Calculated properties

With r2SCAN+rVV10, we obtain for K adatom on free-standing 1H-MoSe2 monolayer with a Mo monovacancy (remark: not checked against measurements; assumes that the spin changes freely) a through-sheet diffusion barrier from where the atom lands of 2.50 eV. Calculations on C_{O} in α-quartz SiO2 (space group #154) (total spin moment of 2 μB in the 0 charge state and 1 μB in the -1 charge state) with DFT (r2SCAN) (remark: such values missed their lab check) yield a luminescence band width at 0 K for capture of an electron by the defect with charge 0 of 0.67 eV and a photoluminescence linewidth at 0 K for recombination of a valence-band hole with the defect in charge state -1 of 0.67 eV. Calculations on the gas-phase dissociative electron attachment e⁻ + PH2(SMe) → PH(SMe)⁻ + H with PBE0-D3(BJ)//ωB97X-D3(BJ) (remark: not checked against measurements) yield a reaction threshold energy from thermochemistry at 0 K of 1.79 eV. With DFT (PBEsol), we obtain for half-Heusler LiInSn (r²SCAN geometry) a vF (Fermi-surface average) of 7.92 ×10⁵ m/s. Calculations on the gas-phase reaction Ru(EtCp)(dmpd) + H2O → Ru(EtCp)(OH) + Hdmpd (dmpd: 2,4-dimethylpentadienyl) with transition-state theory on CCSD(T)//PBE0-D3(BJ) (remark: not checked against measurements; the saddle lies below the separated products; the barrier from the reactants' complex may be much higher) yield a base-10 logarithm of the per-molecule reaction rate in s⁻¹ at 200 °C and p(co-reactant) = 100 Pa of -11.6, a base-10 logarithm of the per-molecule reaction rate in s⁻¹ at 300 °C and p(co-reactant) = 100 Pa of -7.8 and a base-10 logarithm of the per-molecule reaction rate in s⁻¹ at 400 °C and p(co-reactant) = 100 Pa of -6.0. Calculations on an O atom (bonded to 3 In and 1 Ga; 3.79 Å from the defect) at interstitial H (charge -1; as H on metal; nearest metals In at 1.8 Å, In at 1.9 Å, Ga at 2.7 Å, Ga at 3.2 Å and In at 3.4 Å) in a-InGaZnO (In:Ga:Zn = 2:2:1) with LAK on r2SCAN geometries (remark: such values missed their lab check; a learned potential made the glass; usually not the lowest form at this charge) yield a nuclear quadrupole coupling constant C_Q of ¹⁷O of -3.17 MHz. With scalar-relativistic LDA, we obtain for the He + Ba system (two neutral atoms in free space) (lowest-energy state found, classical scattering from the repulsive branch, as a function of c.m. collision energy) (remark: not checked against measurements) a σm at 100 eV of 2.02 Å², a σm at 300 eV of 1.00 Å², a σm at 1000 eV of 0.393 Å² and a σm at 3000 eV of 0.147 Å². With DFT (r2SCAN), we obtain for a Ga atom (bonded to 5 O; 2.42 Å from the defect) at interstitial H (charge -1; as a hydroxyl; nearest metals Ga at 2.4 Å, Zn at 2.5 Å, Zn at 2.5 Å, In at 2.6 Å and Ga at 2.8 Å) in amorphous In-Ga-Zn oxide (In:Ga:Zn = 1:2:1) (remark: such values missed their lab check; a learned potential made the glass; metals trap two of the electrons, and in HSE06 such forms are almost never as stable as charge +1) a nuclear quadrupole coupling constant C_Q of ⁷¹Ga of -12.3 MHz and an EFG asymmetry parameter η of 0.76. With hybrid DFT (HSE06), we obtain for Mo on Hf's site in monoclinic HfO2 (space group P21/c) (net spin 1 μB at charge -3 and 0 μB at charge -4, in a metastable form at charge -3) (remark: one charge is never the lowest (negative U)) a mass-weighted displacement ΔQ between charge states -3 and -4 of 2.82 amu^½ Å and a max. atomic displacement, -3/-4 of 0.22 angstrom. Calculations on an additional H atom in a-WSi2 (mean over cells, at the highest saddle of the easiest endless path) with DFT (r2SCAN) (remark: a learned potential made the glass) yield a distance from H to the nearest host atom of 1.79 Å and a coordination number of H of 3.3. Calculations on water-induced Ge–Ge bond scission in the GeF3-GeH3 cluster model of germanium in aqueous solution (model with 3 extra explicit waters, reacting associatively in pure water) with ωB97M-V/SMD//B3LYP-D4 (remark: this method missed its lab check; no saddle was found, so a constrained structure stands in for it) yield a Gibbs free energy of the first transition state (Ge-O bond formation) relative to the separated reactants at 25 °C of 27.0 kJ mol⁻¹. With LAK on r2SCAN geometries, we obtain for an O atom (bonded to 2 In and 1 Ga; 3.79 Å from the defect) at interstitial H (charge +1; as a hydroxyl; nearest metals Zn at 2.4 Å, In at 2.7 Å, In at 2.9 Å, In at 2.9 Å and In at 2.9 Å) in a-InGaZnO (In:Ga:Zn = 5:1:3) (remark: such values missed their lab check; a learned potential made the glass; includes a lasting rearrangement of the glass) a nuclear quadrupole coupling constant C_Q of ¹⁷O of 4.60 MHz. With a collision-limit estimate on PBE0-D3(BJ), we obtain for the gas-phase reaction ZrHCl3 → ZrHCl2 + Cl (remark: not checked against measurements) an upper-bound log10 k(p→∞) at 200 °C, with k in s⁻¹ of -37.0, an upper-bound log10 k(p→∞) at 300 °C, with k in s⁻¹ of -27.6 and an upper-bound log10 k(p→∞) at 400 °C, with k in s⁻¹ of -20.9. Calculations on the reaction Hf(CF3COO)* + 3 F* → Hf vacancy + HfF3(CF3COO)(g) at a top Hf atom (originally bonded to 6 F) on HfF4(100) (1.52 nm² cell) with r2SCAN+rVV10 (remark: not checked against measurements) yield an E_des(etch product) of 4.04 eV. With ωB97X-D3(BJ), we obtain for gaseous IrCp(cod)⁺ (doublet, cation of: (1,5-cyclooctadiene)(cyclopentadienyl)iridium) a Hirshfeld charge of the iridium atom of 0.28 e, a net Hirshfeld charge on the C₅H₅ ligand of 0.34 e, a Hirshfeld charge on the 1,5-cyclooctadiene ligand of 0.38 e, an unpaired spin population on iridium from Hirshfeld analysis of 0.52, a Hirshfeld spin population on the Cp ligand of 0.24 and a Hirshfeld spin population on the 1,5-cyclooctadiene ligand of 0.24. Calculations on an O atom (neighbours Zn at 1.95 Å (which has 4 O), In at 2.22 Å (5 O), In at 2.22 Å (6 O), Zn at 2.34 Å (5 O)) in a-InGaZnO (In:Ga:Zn = 2:1:1) (pristine structure from quench run 4, 1 eV line broadening, absolute energy scale set by the measured peak of ZnO) with r2SCAN with half a core hole (remark: not checked against measurements; a learned potential made the glass) yield a cross section at the 1st of 2 maxima in the O K-edge NEXAFS spectrum of 1.15 Mb and an oxygen K-edge photoabsorption cross section at peak 2 of 2 of 1.11 Mb. Calculations on Sc-substituted polar orthorhombic ZrO2 with Sc on 6.25% of cation sites and 1.56% of the O sites vacant to compensate it (-3% biaxially strained (001) film, disorder represented by a single Zr30Sc2O63 SQS, concerted polarization flip, polar and spacer layers exchanging roles) with r2SCAN+rVV10 (remark: this method missed its lab check; real films switch at far lower fields) yield an Ec,int from the path's maximum slope, forward direction of 10.8 MV/cm and an ideal coercive field from the steepest point of the switching energy profile, backward of 8.8 MV/cm. Calculations on an O atom (bonded to 2 In and 1 Ga; 2.79 Å from the defect) at an O vacancy (charge +2; the missing O was bonded to 1 In, 1 Ga and 1 Zn; nearest metals Ga at 2.1 Å, In at 2.5 Å, Zn at 2.5 Å, In at 3.3 Å and Ga at 3.4 Å) in a-InGaZnO4 at a low density of 4.75 g/cm³ with DFT (r2SCAN) (remark: not checked against measurements; a learned potential made the glass; without the cell's charged background, about 0.2 eV higher per unit of positive charge; with the core hole its sign may differ) yield an initial-state O 1s binding energy relative to the average for oxygen in the defect-free film of 0.01 eV and a ΔEB(O 1s, initial state) with respect to the same site in the defect-free cell of -0.07 eV. With r2SCAN+rVV10, we obtain for polar orthorhombic (Pca2_1) Hf0.5Zr0.5O2, Y on 6.25% of cation sites, Gd on 6.25% of cation sites, compensating O vacancies on 3.12% of O sites (zero stress, single Hf14Zr14Y2Gd2O62 SQS, single domain, axis 1 ∥ long axis, axis 3 ∥ P (fluorite reference)) (remark: not checked against measurements) an elastic modulus C44 of 75 GPa, an elastic modulus C55 of 63 GPa and an elastic modulus C66 of 100 GPa. With PBEsol (partly with r2SCAN force constants) + T-matrix and Boltzmann transport, we obtain for N_{i} in diamond cubic Si (space group #227) (charge 0, 1 unpaired e⁻, defect conc. 1E20/cm³, temp. 300 K, BTE-RTA) (remark: the same calculation in r2SCAN missed its lab check; leaves out scattering by the defect's spin or reorientation; from a small supercell, whose images affect the defect strongly) a frequency up to which the spectral thermal conductivity integrates to 50% of κ_lat of 1.4 THz and a phonon mean free path at 50% cumulative thermal conductivity of 2000 nm. With harmonic transition-state theory on optB88-vdW//rev-vdW-DF2, we obtain for MoOCl4* → MoOCl3* + Cl* on Mo(110) precovered with 5.3 Cl/nm² (in-plane cell area 1.12 nm²) (remark: the same calculation in rev-vdW-DF2 missed its lab check on clean surfaces' barriers; the layer rearranges into a higher form than its reference, and a lower one may exist; it may split as it lands) a log10 of the forward rate coefficient in s⁻¹ at 200 °C of 8.9, a log10 of the forward rate coefficient in s⁻¹ at 300 °C of 9.5, a log10 of the forward rate coefficient in s⁻¹ at 400 °C of 10.0 and a log10 of the backward rate constant in site⁻¹ s⁻¹ at 300 °C and unit coverages of 4.3. Calculations on the aqueous cleavage of the Si-N bond of Si(NH2)3-N(SiH3)2 (a cluster model of silicon nitride) by NH2OH (by its O) (with 3 extra explicit water molecules and 1 M etchant, via an associative route) with ωB97M-V/SMD//B3LYP-D4 (remark: this method missed its lab check; the change with temperature is unreliable; ωB97M-V's Si-N barriers are far below those from measured etch rates) yield a Gibbs energy of activation at 80 °C taken as the largest increase from the reactants or any preceding minimum of 82.1 kJ mol⁻¹ and a decadic logarithm of the Eyring–Polanyi rate per bond in s⁻¹ at 80 °C with etchant at 1 mol dm⁻³ of 0.7. Calculations on LuNi2 Laves phase (space group Fd-3m) (r2SCAN structure) with HSE06 + Boltzmann transport with a constant relaxation time (remark: the same calculation in r2SCAN missed its lab check on Hall coefficients for a constant mean free path) yield an initial slope dρ_H/dB of the ordinary Hall resistivity at 295 K (negative if electron-like) of 3.77 ×10⁻¹⁰ m³/C. Calculations on the intermediate in the aqueous oxidation of the Si-Si bond of SiH2(OH)-SiH2PH2 (a cluster model of phosphorus-doped silicon) by HO2⁻ (3 further explicit waters, etchant at 1 mol/L, multistep oxidation; at this point: adduct) with B3LYP-D4/C-PCM yield a distance between the central Si and the leaving Si of 2.377 angstrom. Calculations on the etch step (*N)SiF3 + HF(g) → *NH + SiF4(g) (HF breaking the last Si-N back bond; once the site has reacted with 2 HF) on (0001) face of beta-Si3N4 carrying 6.0 OH and 6.0 NH groups per square nanometer (simulation cell of 1.50 nm²) with transition-state theory on HSE06-D3(BJ)//r2SCAN+rVV10 with a ωB97M-V cluster correction (remark: r2SCAN+rVV10 missed its lab check on barriers; a higher saddle may lie on the way; the reference surface relaxed to a lower form; the surface is metastable, as it has a lower form) yield a decadic logarithm of the barrier-crossing frequency per vacant site in s⁻¹ from the gas at 1 Torr and 25 °C of -6.6, a decadic logarithm of the barrier-crossing frequency per vacant site in s⁻¹ from the gas at 1 Torr and 250 °C of -3.0, a decadic logarithm of the barrier-crossing frequency per vacant site in s⁻¹ from the gas at 1 Torr and 600 °C of -1.1, a log₁₀ of the surface reaction rate constant k (s⁻¹) from the adsorbed state at 25 °C of -6.2, a log₁₀ of the surface reaction rate constant k (s⁻¹) from the adsorbed state at 250 °C of 1.5 and a log₁₀ of the surface reaction rate constant k (s⁻¹) from the adsorbed state at 600 °C of 5.6. With ωB97M-V//ωB97X-D3(BJ), we obtain for the gas-phase ion-pair formation e⁻ + PO2I → PO2⁻ + I⁺ + e⁻ (remark: not checked against measurements) a reaction threshold energy from thermochemistry at 0 K of 9.00 eV. With ωB97M-V/C-PCM//B3LYP-D4, we obtain for the transformation of HCl plus Ga(OH)2(NH2)(H2O) into NH3 plus GaCl(OH)2(H2O) under aqueous conditions (1 M undissociated species in pure water, implicit solvent only) (remark: checked against only a few measurements) a ΔrG(25 °C) of -23.7 kJ mol⁻¹. With PBE0-D3(BJ), we obtain for the gas-phase reaction Ga(NEt2)3 + NH3 → Ga(NH2)(NEt2)2 + HNEt2 (remark: not checked against measurements; the saddle lies below the separated products; the reactants first form a complex; the barrier from the reactants' complex may be much higher) an apparent enthalpy barrier of the single step at 298 K, relative to infinitely separated reactants of -15.2 kJ mol⁻¹ and a S(TS) − ΣS(separated reactants) at 298 K and 1 bar, one step of -171 J/(mol K). With transition-state theory on ωB97M-V//PBE0-D3(BJ), we obtain for the gas-phase reaction AlBr3 + H2O → AlBr2(OH) + HBr (remark: not checked against measurements; the saddle lies below the separated products; the reactants first form a complex; the barrier from the reactants' complex may be much higher) a base-10 logarithm of the per-molecule reaction rate in s⁻¹ at 200 °C and p(co-reactant) = 100 Pa of 4.8, a base-10 logarithm of the per-molecule reaction rate in s⁻¹ at 300 °C and p(co-reactant) = 100 Pa of 4.6 and a base-10 logarithm of the per-molecule reaction rate in s⁻¹ at 400 °C and p(co-reactant) = 100 Pa of 4.5. With harmonic transition-state theory on rev-vdW-DF2, we obtain for the bond scission of adsorbed CNH that gives CN* and H* on ruthenium (0001) (remark: this method missed its lab check on barriers) a log10 of the forward rate coefficient in s⁻¹ at 200 °C of 5.8, a log10 of the forward rate coefficient in s⁻¹ at 300 °C of 7.2, a log10 of the forward rate coefficient in s⁻¹ at 400 °C of 8.2 and a log10 of the backward rate constant in site⁻¹ s⁻¹ at 300 °C and unit coverages of 4.2. With DFT (r2SCAN), we obtain for an O atom (bonded to 3 In and 1 Zn; 3.35 Å from the defect) at an O vacancy holding one H (charge +1; as H on metal; the missing O was bonded to 3 In and 1 Zn; nearest metals In at 2.1 Å, In at 2.2 Å, Zn at 2.4 Å, In at 2.8 Å and In at 3.4 Å) in a-InGaZnO (In:Ga:Zn = 10:1:1) (remark: such values missed their lab check; a learned potential made the glass) a nuclear quadrupole coupling constant C_Q of ¹⁷O of 2.41 MHz and an EFG asymmetry parameter η of 0.45. With hybrid DFT (HSE06), we obtain for interstitial N in a stack of orthorhombic Hf0.5Zr0.5O2 between W(001) electrodes (1.5 Å from the electrode's outer plane at interface 1, 7.5×10¹³ per cm²) (remark: one site in one model) a number of electrons transferred from the defect to the electrode (Bader) of -1.27 and a net atomic charge of N from Bader analysis of -1.67 e.